Compound, Symmetry, System, Method, "Near-Fermi-level density of states (DOS, window half-width ≈ 0.2 eV) [states/eV per atom]", Average electron speed at the Fermi level [10⁵ m/s], Spin polarisation in the vicinity of the Fermi level [%], Maximum atom-resolved spin moment [Bohr magnetons], Strain energy [meV/atom], Shearing stress (τ) [GPa]
FePt2Ni, "P4/mmm, No. 123", +6.75% shear deformation between [110] and [001], PBEsol, 0.866, 3.331, -50.56, 3.161, 24.92, 8.937